Simulation summary

We ran transition-state theory on rev-vdW-DF2//r²SCAN+rVV10 on the reaction [C7H5O2]* + Hf(NMe2)4 → NMe2* + [C7H5O2]Hf(NMe2)3* (Hf(NMe2)4 = tetrakis(dimethylamido)hafnium) at a full inhibitor layer of benzoic acid (bound by PhCOOH + OH* → C7H5O2* + H2O; 5.0 per nm²) on a-HfO2 with a surface OH coverage of 6.7 per nm² (1.19 nm² periodic slab, gas held at 10 Pa) (remark: not checked against measurements; from a constrained structure, not a true saddle; one patch of a glass that a learned potential made; the final products' energy is unknown; with estimated vibrations) and found that its base-10 logarithm of the per-site net rate in s⁻¹ at 150 °C, assuming no competing reactions is -83.6, its base-10 logarithm of the per-site net rate in s⁻¹ at 250 °C, assuming no competing reactions is -69.1 and its base-10 logarithm of the per-site net rate in s⁻¹ at 350 °C, assuming no competing reactions is -59.2.

We ran r²SCAN+rVV10 on the reaction O-H* + Cu(hfac)2 → O-Cu(hfac)* + Hhfac (Cu(hfac)2 = bis(hexafluoroacetylacetonato)copper) at a full inhibitor layer of (dimethylamino)trimethylsilane (bound by SiMe3(NMe2) + H* → SiC3H9* + C2H7N; 2.8 per nm²), less one molecule per cell, on a-SiO2 with a surface OH coverage of 4.1 per nm² (1.45 nm² supercell) (remark: an unconfirmed saddle; one patch of a glass that a learned potential made; the slab has a lower form) and found that its atoms-in-molecules (AIM) charge of the reacting H atom at the transition state is 0.68 e and its atoms-in-molecules (AIM) charge of the reacting Cu atom at the transition state is 1.26 e.

We ran transition-state theory on r²SCAN+rVV10 on MoCl5 adsorbed on a full inhibitor layer of benzenethiol (bound by PhSH → C6H5S* + ½ H2; 2.0 per nm²), less one molecule per cell, on clean (110) facet of W (1.48 nm² periodic slab, gas held at 10 Pa) (remark: not checked against measurements; with estimated vibrations) and found that its log10(equilibrium coverage) of the molecularly adsorbed species at 400 °C, as a fraction of sites and with reactions neglected is 0.0.

We ran RPBE//r²SCAN+rVV10 on the reaction Mn(EtCp)2 → Mn(EtCp)* + EtCp* (Mn(EtCp)2 = bis(ethylcyclopentadienyl)manganese) on bare TiN(100) surface (1.16 nm² supercell) (remark: r2SCAN+rVV10 missed its lab check on barriers; a higher saddle may lie on the way; a lower path may exist; a structure isn't fully relaxed; crowded by its periodic images; the adsorbed molecule has a nearly broken bond) and found that its activation barrier from the adsorbed state is -0.02 eV.

When the reaction MoOCl4 → MoCl4* + O* on clean (10-10) facet of Ru (0.92 nm² supercell) is calculated with rev-vdW-DF2//r²SCAN+rVV10 (remark: not checked against measurements; its electronic state is in doubt; r2SCAN+rVV10's magnetism here may be an artefact), the ΔEr for forming the adsorbed products from the non-interacting reactants, with the surface annealed is -6.27 eV.

We ran transition-state theory on r²SCAN+rVV10 on the reaction HfCp(NMe2)3 → C11H22HfN3* + H* (by C-H scission, on the surface's metal atoms; HfCp(NMe2)3 = (cyclopentadienyl)tris(dimethylamido)hafnium) on 0.50 ML O/Mo(110) in the (2×1) phase (3-fold hollow sites) (1.12 nm² periodic slab, gas held at 10 Pa) (remark: this method missed its lab check on sticking probabilities; a lower path may exist; assumes that the H is carried off; crowded by its periodic images; other bonds change too; with estimated vibrations) and found that its base-10 logarithm of the per-site net rate in s⁻¹ at 150 °C, assuming no competing reactions is 4.1, its base-10 logarithm of the per-site net rate in s⁻¹ at 250 °C, assuming no competing reactions is 4.1, its base-10 logarithm of the per-site net rate in s⁻¹ at 350 °C, assuming no competing reactions is 4.0 and its base-10 logarithm of the per-site net rate in s⁻¹ at 450 °C, assuming no competing reactions is 3.8.

We ran optB88-vdW//r²SCAN+rVV10 on the reaction C5H14NSi* → CH2* + C4H12NSi* at a full inhibitor layer of (dimethylamino)trimethylsilane (bound by SiMe3(NMe2) → SiC5H14N* + ½ H2; 2.0 per nm²) on clean (100) facet of Cu (1.01 nm² supercell) (remark: r2SCAN+rVV10 missed its lab check on layers' densities and losses; the products may lie far above their lowest places) and found that its heat of reaction at the DFT energy level (ΔE), to adsorbed products is 1.11 eV.

When the reaction Ru(tmm)(CO)3 → Ru(tmm)(CO)2* + CO (Ru(tmm)(CO)3 = tricarbonyl(trimethylenemethane)ruthenium) at a full inhibitor layer of butanethiol (bound by BuSH + OH* → C4H9S* + H2O; 5.8 per nm²) on hydroxylated hexagonal La2O3(0001) (10.0 OH/nm²) (1.20 nm² periodic slab, gas held at 10 Pa) is calculated with transition-state theory on optB88-vdW//r²SCAN+rVV10 (remark: not checked against measurements; from a constrained structure, not a true saddle; the final products' energy is unknown; the slab has a lower form; the surface has many forms, and lower ones may exist; with estimated vibrations), the base-10 logarithm of the per-site net rate in s⁻¹ at 150 °C, assuming no competing reactions is -96.3, the base-10 logarithm of the per-site net rate in s⁻¹ at 250 °C, assuming no competing reactions is -78.2 and the base-10 logarithm of the per-site net rate in s⁻¹ at 350 °C, assuming no competing reactions is -65.8.